Simulation summary

crystal, case, functional, remark, shortest bond from adsorbate Co to surface Ru [angstrom], shortest bond from adsorbate C to surface Ru [angstrom], shortest bond from adsorbate O to surface Ru [angstrom], largest Δr(Co–C) upon adsorption [angstrom], largest Δr(C–O) upon adsorption [angstrom], largest change in C–C bond distance upon adsorption [angstrom]
CoCp(CO)2 adsorbed on bare Ru(0001), molecularly adsorbed at 0.99 per nm², r²SCAN+rVV10, "at best metastable, as a reacted form is lower in r2SCAN+rVV10", 2.62, 2.12, 2.16, 0.179, 0.103, -0.013